Ca₃MgPNI₂ (Pm, no. 6) by r2SCAN meta-GGA (remark: without LO-TO splitting) => highest zone-center phonon 447 cm-1
RbMg4Sb3 (P4/mmm) by WC => lowest optical phonon at the zone centre (negative if imaginary) 38.06 cm⁻¹